orthorhombic niobium(V) fluoride [Pnma]
functional: r2SCAN+rVV10
mean Bader basin volume (Nb): 8.8 Å³
mean Bader basin volume (F): 16.0 Å³

TlH8Te2 [C2/m]
functional: r2SCAN+rVV10
formation energy: 0.04 eV per atom

hexagonal FrTmO2 [P63/mmc]
functional: DFT-r2SCAN
electron mass (in the ab plane): 0.32 m_e
electron mass (along c): 0.81 m_e

monoclinic Hf2CuSi2 [C2/m]
functional: DFT-r2SCAN
plasma frequency: 3.45 eV
rms Fermi velocity: 4.51 ×10⁵ m/s
resistivity times mean free path: 19.7 ×10⁻¹⁶ Ω m²
lowest plasma frequency: 3.14 eV
highest plasma frequency: 3.90 eV
resistivity times mean free path along best axis: 16.5 ×10⁻¹⁶ Ω m²